compound  space group  theory  remark  formation energy [eV per atom]
ordered In0.5Ga0.5Se  C2/c  DFT-HSE06  -  -0.58
Cs2NaAlH6  Fm-3m  PBEsol+D3(BJ)  doubtful: it includes the strain energy of another functional's geometry  -0.35
Hg3Ga3SbAs2Te3  Cm  optB88-vdW  doubtful: it includes the strain energy of another functional's geometry  -0.18
Ba4H4At3Br  I4mm  DFT-r2SCAN  -  -1.51
W2CoCu  Pmm2  DFT-HSE06  -  0.52
Na4Br3Cl  Pm-3m  PET-MAD-S 1.6 (machine-learned potential)  -  -1.95
ZnGeS2  P3m1  rev-vdW-DF2  -  -0.58
VPtSSe3  Pm  DFT (LDA)  doubtful: it includes the strain energy of another functional's geometry  -0.54
V3C2Si  P63/mmc  vdW-DF2  -  -0.41
Sc2N  R-3m  SCAN+rVV10  -  -1.47
Sc2MgSe4  R3m  DFT-HSE06  -  -1.65
NbPdGe  I4mm  SevenNet-l3i5 (machine-learned potential)  doubtful: it relaxed to a cell whose proportions differ from the given one's by over 8%  -0.34
Hf2PdH2  I4/mmm  DFT (LDA)  -  -0.67
In2AlN2Sb  P3m1  optB88-vdW  doubtful: it includes the strain energy of another functional's geometry  -0.18
CdMg3Se3Te  R3m  revTPSS  -  -1.02
Al4PAsSb2  P-4m2  SevenNet-l3i5 (machine-learned potential)  -  -0.32